Q: What does PET-OMat-S (machine-learned potential) give for Cr3MnO8 [Cm]?
A: The average volume per atom is 11.5 Å^3/atom.

Task: estimate the MN15-L result for tetragonal CaB₂Se₄ [I4/m, #87] (lattice fixed to that of CaB₂S₄).
Answer: directionally averaged hole effective mass (harmonic mean) 0.684 mₑ

Task: estimate the mBJ result for trigonal Rb₂NaCoH₆ [P-3m1, #164] (+3.6% shear deformation between [0001] and [1-100]).
Answer: computed band gap E_g 4.35 eV

Q: What does r²SCAN give for rock salt zinc oxide (uniaxial strain ∥ [111]: -1.5%, transverse dimensions constant)?
A: The ΔE vs. the undeformed cell is 2.212 meV/atom and the uniaxial stress σ (positive in tension) is -4.897 GPa.